Simulation summary

According to DFT-r2SCAN, trigonal La1 O2 Zr1 (P3, #143) has a ρ of 6.48 g/cm3, a formation energy with respect to competing phases of 93 meV/atom, a cohesive energy E_c of 6.78 eV per atom and a DOS at the Fermi level of 0.14 per eV per atom.